Calculated properties

Crystal	Space group	Functional	Result
hexagonal CaPdAs	P6̄m2	r²SCAN	imaginary dielectric function ε2 (interband only) at 0.5 eV 0.17; imaginary dielectric function ε2 (interband only) at 0.75 eV 12; imaginary dielectric function ε2 (interband only) at 1 eV 19; imaginary dielectric function ε2 (interband only) at 1.25 eV 2.5; imaginary dielectric function ε2 (interband only) at 1.5 eV 0.46; imaginary dielectric function ε2 (interband only) at 2 eV 5.9
CaLaZnAl	F-43m	r²SCAN	imaginary dielectric function ε2 (interband only) at 0.5 eV 64; imaginary dielectric function ε2 (interband only) at 0.75 eV 41; imaginary dielectric function ε2 (interband only) at 1 eV 16; imaginary dielectric function ε2 (interband only) at 1.25 eV 14; imaginary dielectric function ε2 (interband only) at 1.5 eV 19; imaginary dielectric function ε2 (interband only) at 2 eV 28
orthorhombic BaPd₅As₂	Immm	r²SCAN	imaginary dielectric function ε2 (interband only) at 3 eV 10; imaginary dielectric function ε2 (interband only) at 5 eV 4.9
orthorhombic Sc₃MoC₃	Cmcm	r²SCAN	imaginary dielectric function ε2 (interband only) at 3 eV 11; imaginary dielectric function ε2 (interband only) at 5 eV 8.2
tetragonal In₄AsSe₃	I4/mmm	r²SCAN+rVV10	imaginary dielectric function ε2 (interband only) at 3 eV 18; imaginary dielectric function ε2 (interband only) at 5 eV 8.3
cubic VFeCoZn	F4̄3m	r²SCAN	imaginary dielectric function ε2 (interband only) at 3 eV 21; imaginary dielectric function ε2 (interband only) at 5 eV 7.6
rhombohedral BaAu₁₂Al₆	R3̄m	r²SCAN	imaginary dielectric function ε2 (interband only) at 3 eV 5.9; imaginary dielectric function ε2 (interband only) at 5 eV 4.6
orthorhombic BaRh₂Sn	Pmmn	r²SCAN	imaginary dielectric function ε2 (interband only) at 3 eV 11; imaginary dielectric function ε2 (interband only) at 5 eV 3.6
tetragonal Sr₂Ir₃InSn₄	P4̄m2	r²SCAN	imaginary dielectric function ε2 (interband only) at 0.5 eV 66; imaginary dielectric function ε2 (interband only) at 0.75 eV 40; imaginary dielectric function ε2 (interband only) at 1 eV 29; imaginary dielectric function ε2 (interband only) at 1.25 eV 21; imaginary dielectric function ε2 (interband only) at 1.5 eV 17; imaginary dielectric function ε2 (interband only) at 2 eV 15
orthorhombic La₃YAl₂	Pmc2₁	r²SCAN	imaginary dielectric function ε2 (interband only) at 0.5 eV 50; imaginary dielectric function ε2 (interband only) at 0.75 eV 48; imaginary dielectric function ε2 (interband only) at 1 eV 45; imaginary dielectric function ε2 (interband only) at 1.25 eV 34; imaginary dielectric function ε2 (interband only) at 1.5 eV 31; imaginary dielectric function ε2 (interband only) at 2 eV 23
Ta14WMo	P4/mmm	r²SCAN	imaginary dielectric function ε2 (interband only) at 0.5 eV 37; imaginary dielectric function ε2 (interband only) at 0.75 eV 14; imaginary dielectric function ε2 (interband only) at 1 eV 8.0; imaginary dielectric function ε2 (interband only) at 1.25 eV 7.2; imaginary dielectric function ε2 (interband only) at 1.5 eV 7.8; imaginary dielectric function ε2 (interband only) at 2 eV 9.8
tetragonal Pd₄Sn₃	I4/mmm	r²SCAN	imaginary dielectric function ε2 (interband only) at 0.5 eV 76; imaginary dielectric function ε2 (interband only) at 0.75 eV 50; imaginary dielectric function ε2 (interband only) at 1 eV 36; imaginary dielectric function ε2 (interband only) at 1.25 eV 30; imaginary dielectric function ε2 (interband only) at 1.5 eV 28; imaginary dielectric function ε2 (interband only) at 2 eV 15
monoclinic Ba₂PtCu	P2₁/m	r²SCAN	imaginary dielectric function ε2 (interband only) at 3 eV 9.6; imaginary dielectric function ε2 (interband only) at 5 eV 4.2
hexagonal Nd₅Co₂₁B₄	P6/mmm	r²SCAN	imaginary dielectric function ε2 (interband only) at 0.5 eV 92; imaginary dielectric function ε2 (interband only) at 0.75 eV 64; imaginary dielectric function ε2 (interband only) at 1 eV 48; imaginary dielectric function ε2 (interband only) at 1.25 eV 37; imaginary dielectric function ε2 (interband only) at 1.5 eV 30; imaginary dielectric function ε2 (interband only) at 2 eV 23
tetragonal LaNiRuAs₂	P4/nmm	r²SCAN	imaginary dielectric function ε2 (interband only) at 3 eV 13; imaginary dielectric function ε2 (interband only) at 5 eV 9.6
tetragonal Cu₃Au₁₂Zn	P4/mmm	r²SCAN	imaginary dielectric function ε2 (interband only) at 3 eV 9.6; imaginary dielectric function ε2 (interband only) at 5 eV 4.6
tetragonal Ti₂Mn₂Ir₂GaGe	P4̄m2	r²SCAN	imaginary dielectric function ε2 (interband only) at 3 eV 23; imaginary dielectric function ε2 (interband only) at 5 eV 14
monoclinic Y₂Pd₃Ag₂	C2/m	r²SCAN	imaginary dielectric function ε2 (interband only) at 0.5 eV 73; imaginary dielectric function ε2 (interband only) at 0.75 eV 45; imaginary dielectric function ε2 (interband only) at 1 eV 27; imaginary dielectric function ε2 (interband only) at 1.25 eV 22; imaginary dielectric function ε2 (interband only) at 1.5 eV 19; imaginary dielectric function ε2 (interband only) at 2 eV 12
rhombohedral Sc₂FeRu₃	R3̄m	r²SCAN	imaginary dielectric function ε2 (interband only) at 0.5 eV 77; imaginary dielectric function ε2 (interband only) at 0.75 eV 63; imaginary dielectric function ε2 (interband only) at 1 eV 61; imaginary dielectric function ε2 (interband only) at 1.25 eV 56; imaginary dielectric function ε2 (interband only) at 1.5 eV 50; imaginary dielectric function ε2 (interband only) at 2 eV 34
Y2AlSi3	Fmmm	r²SCAN	imaginary dielectric function ε2 (interband only) at 0.5 eV 53; imaginary dielectric function ε2 (interband only) at 0.75 eV 45; imaginary dielectric function ε2 (interband only) at 1 eV 37; imaginary dielectric function ε2 (interband only) at 1.25 eV 32; imaginary dielectric function ε2 (interband only) at 1.5 eV 31; imaginary dielectric function ε2 (interband only) at 2 eV 23
tetragonal TiTaWRh	P4mm	r²SCAN	imaginary dielectric function ε2 (interband only) at 0.5 eV 73; imaginary dielectric function ε2 (interband only) at 0.75 eV 63; imaginary dielectric function ε2 (interband only) at 1 eV 53; imaginary dielectric function ε2 (interband only) at 1.25 eV 47; imaginary dielectric function ε2 (interband only) at 1.5 eV 42; imaginary dielectric function ε2 (interband only) at 2 eV 33
orthorhombic Y₂Pd₅Au	Pbam	r²SCAN	imaginary dielectric function ε2 (interband only) at 3 eV 20; imaginary dielectric function ε2 (interband only) at 5 eV 9.8
tetragonal Y₂RuIr₃Ge₄	P4̄m2	r²SCAN	imaginary dielectric function ε2 (interband only) at 3 eV 11; imaginary dielectric function ε2 (interband only) at 5 eV 8.5
Ca5Y3S8	R-3m	r²SCAN	imaginary dielectric function ε2 (interband only) at 0.5 eV 11; imaginary dielectric function ε2 (interband only) at 0.75 eV 2.4; imaginary dielectric function ε2 (interband only) at 1 eV 2.0; imaginary dielectric function ε2 (interband only) at 1.25 eV 1.7; imaginary dielectric function ε2 (interband only) at 1.5 eV 1.3; imaginary dielectric function ε2 (interband only) at 2 eV 0.60